Simulation summary

- aqueous species TiO(C2H3O2)(OH)3(H2O)²⁻, octahedral, singlet, ligand bound by 1 carboxyl O; ligand, in any protonation state: acetate: ωB97M-V/SMD//B3LYP-D4 with 12 explicit outer waters summed IAO partial charge of the outer waters -0.56 e
- reaction Ni(CH2CHCH2)(Cp)* → Ni(cyclo[CCHCHCHCH])(CH2CHCH2)* + H* on Al/Ni-terminated NiAl(110) precovered with 3.2 I per nm², 0.94 nm² cell: rev-vdW-DF2 (remark: this method missed its lab check on clean surfaces' barriers) transition-state energy relative to the adsorbed reactant 0.91 eV, energy of the activated complex relative to the reactant in the gas phase 0.22 eV, ΔE_TS relative to the clean surface (gas-phase reference for both) 0.04 eV